DFT results

Task: estimate the AMSET (on r2SCAN's bands) result for KNa$_2$AgO$_2$ (Pnnm, no. 58) (wavelength: 248, thickness: 2000, diameter: 50, bias: 3, gap: HSE06, bands: semilocal).
Answer: electron drift mobility in the photodiode 6.5 cm²/Vs and μ$_p$ in the photodiode 0.4 cm²/Vs

Q: What does AMSET (on r2SCAN's bands) give for K$_3$Cu$_3$Nb$_2$Se$_8$ (C2/c, no. 15)?
A: The electron drift mobility in the photodiode is 1.1 cm²/Vs and the μ$_p$ in the photodiode is 2.9 cm²/Vs.

Q: What does AMSET (on r2SCAN's bands) give for Na$_4$CdO$_3$ (Cc, no. 9)?
A: The electron drift mobility in the photodiode is 46.0 cm²/Vs and the μ$_p$ in the photodiode is 0.9 cm²/Vs.

Q: What does AMSET (on r2SCAN's bands) give for antiperovskite Ca$_3$BiN?
A: The electron drift mobility in the photodiode is 137.8 cm²/Vs and the μ$_p$ in the photodiode is 362.4 cm²/Vs.

Q: What does AMSET (on r2SCAN's bands) give for Ba$_2$LaAg$_5$S$_6$ (C2/m, no. 12)?
A: The electron drift mobility in the photodiode is 17.3 cm²/Vs and the μ$_p$ in the photodiode is 6.5 cm²/Vs.

Q: What does AMSET (on HSE06's bands) give for CaZrN$_2$ (R$\bar{3}$m, no. 166)?
A: The electron drift mobility in the photodiode is 317.7 cm²/Vs and the μ$_p$ in the photodiode is 146.9 cm²/Vs.

Q: What does AMSET (on r2SCAN's bands) give for CsPaO$_3$ (Pm$\bar{3}$m, no. 221)?
A: The electron drift mobility in the photodiode is 2.0 cm²/Vs and the μ$_p$ in the photodiode is 64.1 cm²/Vs.

Q: What does AMSET (on r2SCAN's bands) give for Na$_3$AgO$_2$ (Ibam, no. 72) (wavelength: 248, thickness: 2000, diameter: 50, bias: 3, gap: HSE06, bands: semilocal)?
A: The electron drift mobility in the photodiode is 35.9 cm²/Vs and the μ$_p$ in the photodiode is 20.0 cm²/Vs.

Task: estimate the AMSET (on r2SCAN's bands) result for Ag2InGaO4 (P-3m1).
Answer: electron drift mobility in the photodiode 212.7 cm²/Vs and μ$_p$ in the photodiode 11.6 cm²/Vs

Task: estimate the AMSET (on r2SCAN+U's bands) result for BaPdS2 (Cmcm) (wavelength: 430, thickness: 400, diameter: 20, bias: 0.8, gap: G0W0, bands: semilocal).
Answer: electron drift mobility in the photodiode 13.1 cm²/Vs and μ$_p$ in the photodiode 2.3 cm²/Vs

Task: estimate the AMSET (on r2SCAN's bands) result for Mg$_3$V$_2$O$_8$ (Cmce, no. 64).
Answer: electron drift mobility in the photodiode 3.3 cm²/Vs and μ$_p$ in the photodiode 4.5 cm²/Vs

Q: What does AMSET (on HSE06's bands) give for Ag$_2$HgSiTe$_3$Se (Cm, no. 8)?
A: The electron drift mobility in the photodiode is 292.2 cm²/Vs and the μ$_p$ in the photodiode is 114.5 cm²/Vs.

Q: What does AMSET (on HSE06's bands) give for CdSbS$_2$Br (C2/m, no. 12)?
A: The electron drift mobility in the photodiode is 25.3 cm²/Vs and the μ$_p$ in the photodiode is 4.7 cm²/Vs.

Q: What does AMSET (on r2SCAN's bands) give for wurtzite-derived Zn$_3$MoN$_4$?
A: The electron drift mobility in the photodiode is 18.9 cm²/Vs.

Q: What does AMSET (on r2SCAN's bands) give for ZnSc2S4 (Fd-3m)?
A: The electron drift mobility in the photodiode is 130.1 cm²/Vs and the μ$_p$ in the photodiode is 31.6 cm²/Vs.

Q: What does AMSET (on r2SCAN's bands) give for Zn$_3$BeS$_4$ (I$\bar{4}$2m, no. 121) (wavelength: 355, thickness: 2000, diameter: 50, bias: 3, gap: HSE06, bands: semilocal)?
A: The electron drift mobility in the photodiode is 240.3 cm²/Vs and the μ$_p$ in the photodiode is 37.1 cm²/Vs.

Q: What does AMSET (on HSE06's bands) give for Sr$_2$LaSbO$_6$ (P2$_1$/c, no. 14) (wavelength: 193, thickness: 1000, diameter: 30, bias: 2, gap: HSE06, bands: hse06)?
A: The electron drift mobility in the photodiode is 31.4 cm²/Vs and the μ$_p$ in the photodiode is 2.0 cm²/Vs.

Task: estimate the AMSET (on r2SCAN's bands) result for CuTiPS$_5$ (P$\bar{1}$, no. 2).
Answer: electron drift mobility in the photodiode 17.7 cm²/Vs and μ$_p$ in the photodiode 9.4 cm²/Vs

Q: What does AMSET (on r2SCAN's bands) give for Pb$_3$MoO$_6$ (C2/c, no. 15)?
A: The electron drift mobility in the photodiode is 6.1 cm²/Vs and the μ$_p$ in the photodiode is 1.9 cm²/Vs.

Q: What does AMSET (on r2SCAN's bands) give for MgB$_9$N (R$\bar{3}$m, no. 166)?
A: The electron drift mobility in the photodiode is 49.2 cm²/Vs and the μ$_p$ in the photodiode is 21.1 cm²/Vs.

Task: estimate the AMSET (on r2SCAN's bands) result for Ba$_2$MgO$_3$ (C2/c, no. 15).
Answer: electron drift mobility in the photodiode 5.7 cm²/Vs and μ$_p$ in the photodiode 1.7 cm²/Vs

Q: What does AMSET (on r2SCAN's bands) give for stannite-type Cu$_2$ZnSiTe$_4$?
A: The electron drift mobility in the photodiode is 551.6 cm²/Vs and the μ$_p$ in the photodiode is 258.1 cm²/Vs.

Task: estimate the AMSET (on HSE06's bands) result for ScRhTe (F-43m) (wavelength: 355, thickness: 2000, diameter: 50, bias: 3, gap: HSE06, bands: hse06).
Answer: electron drift mobility in the photodiode 153.8 cm²/Vs and μ$_p$ in the photodiode 348.8 cm²/Vs

Task: estimate the AMSET (on r2SCAN's bands) result for Mg3TeO6 (R-3) (wavelength: 213, thickness: 1200, diameter: 40, bias: 3, gap: G0W0, bands: semilocal).
Answer: electron drift mobility in the photodiode 110.9 cm²/Vs and μ$_p$ in the photodiode 3.8 cm²/Vs